[r²SCAN-D4//ωB97X-D3(BJ)] gas-phase dissociative electron attachment e⁻ + Mo(NtBu)2Me → Mo(NtBu)2⁻ + CH3 (remark: not checked against measurements): thermodynamic threshold (T = 0 K) = 1.55 eV
[PBE0-D3(BJ)//ωB97X-D3(BJ)] gas-phase electron-impact dissociative ionization e + GeH₂I₂ → GeH₂I⁺ + I + 2e (remark: not checked against measurements): thermodynamic threshold (T = 0 K) = 10.44 eV
[r²SCAN-D4//ωB97X-D3(BJ)] dissociative ionization of gaseous Mo(C₂H₄)(CO)₄ by electron impact to give Mo(C₂H₄)(CO)₃ + CO⁺ + 2 e⁻ (remark: not checked against measurements): thermodynamic threshold (T = 0 K) = 15.56 eV
[B2GP-PLYP-D3(BJ)//ωB97X-D3(BJ)] the gas-phase dissociative ionization e⁻ + WF5(OH) → WF4(OH)⁺ + F + 2 e⁻ (remark: not checked against measurements): thermodynamic threshold (T = 0 K) = 13.26 eV
[r²SCAN-D4//ωB97X-D3(BJ)] NCO⁻ + AlH fragmentation channel in DEA to gaseous AlH(NCO) (remark: not checked against measurements): thermodynamic threshold (T = 0 K) = 0.71 eV
[r²SCAN-D4//ωB97X-D3(BJ)] the gas-phase dissociative ionization e⁻ + MoO(OEt) → Mo(OEt)⁺ + O + 2 e⁻ (remark: not checked against measurements): thermodynamic threshold (T = 0 K) = 13.84 eV
[ωB97M-V//ωB97X-D3(BJ)] gas-phase dissociative electron attachment e⁻ + InH2(SMe) → InH2 + SMe⁻ (remark: not checked against measurements): thermodynamic threshold (T = 0 K) = 1.31 eV
[CCSD(T)//ωB97X-D3(BJ)] gas-phase electron-impact dissociative ionization e + WSCl₄ → WSCl₃⁺ + Cl + 2e (remark: not checked against measurements; some of this molecule's thresholds have a large triples correction): thermodynamic threshold (T = 0 K) = 10.55 eV
[CCSD(T)//ωB97X-D3(BJ)] gas-phase ion-pair formation e⁻ + GaH3(py) → GaH2(py)⁺ + H⁻ + e⁻, py: pyridine (remark: not checked against measurements): thermodynamic threshold (T = 0 K) = 7.87 eV
[PBE0-D3(BJ)//ωB97X-D3(BJ)] the gas-phase dissociative ionization e⁻ + Et2S → CH3CH2S⁺ (rearranged) + C2H5 + 2 e⁻, parent molecule: diethyl sulfide (remark: not checked against measurements): thermodynamic threshold (T = 0 K) = 10.16 eV
[PBE0-D3(BJ)//ωB97X-D3(BJ)] gas-phase DEA pathway of Zr(OH)₃ with Zr(OH)₂⁻ as the ionic fragment and OH as the neutral fragment (remark: not checked against measurements): thermodynamic threshold (T = 0 K) = 5.10 eV
[ωB97M-V//ωB97X-D3(BJ)] dipolar dissociation (DD) channel e⁻ + IrCl₄ → Cl⁻ + [IrCl₃]⁺ + e⁻ (gas phase) (remark: not checked against measurements; a ground state's spin is unsure): thermodynamic threshold (T = 0 K) = 8.09 eV
[r²SCAN-D4//ωB97X-D3(BJ)] gas-phase dissociative electron attachment e⁻ + GeH2Et2 → GeHEt2 + H⁻ (remark: not checked against measurements): thermodynamic threshold (T = 0 K) = 2.80 eV
[PBE0-D3(BJ)//ωB97X-D3(BJ)] gas-phase electron-impact dissociative ionization WOCl₄(OH₂) + e⁻ → Cl⁺ + WOCl₃(OH₂) + 2e⁻ (remark: not checked against measurements): thermodynamic threshold (T = 0 K) = 15.59 eV
[B2GP-PLYP-D3(BJ)//ωB97X-D3(BJ)] the gas-phase dissociative ionization e⁻ + GeHCl2 → GeHCl + Cl⁺ + 2 e⁻ (remark: not checked against measurements): thermodynamic threshold (T = 0 K) = 15.46 eV
[r²SCAN-D4//ωB97X-D3(BJ)] gas-phase DEA pathway of Ta(NH₂)₂ with Ta(NH₂)⁻ as the ionic fragment and NH₂ as the neutral fragment (remark: not checked against measurements): thermodynamic threshold (T = 0 K) = 4.07 eV